* diamond cubic Si [Fd-3m], interstitial Os, charge +1, spin 1/2, about D2d symmetry, nucleus: Si with 4 Si at 2.36 to 2.40 Å and 1 Os at 2.71 Å, 2.71 Å from the atom with the most spin, mean of 4 alike: PBEsol on HSE06 geometries (remark: sensitive to the k-mesh) net spin within the atom's Voronoi cell 0.008 electrons